Crystal & Symmetry & Method & Energy above hull (E_hull) [meV atom⁻¹] & Cohesive energy (E_coh) [eV atom⁻¹] & Density [g/cm³] \\
\hline
C₁₂H₁₄ClN₅O₂S & P-1, triclinic & r2SCAN+rVV10 & 296 & 4.67 & 1.55 \\